Simulation summary

We ran r2SCAN+rVV10 on La₂RhTe (R-3m) and found that its density of states at the Fermi level is 0.63 per eV per atom.

When Pa₂Pu₃ZrN₆ (C2/m) is calculated with r2SCAN, the density of states at the Fermi level is 0.32 per eV per atom.